Calculated properties

| formula | space group | method | net magnetization [Bohr magnetons per atom] |
|---|---|---|---|
| Ag(AsF6)F | Imma | r²SCAN | 0.0 |
| Ti2RhAu | P4/mmm | r²SCAN | 0.0 |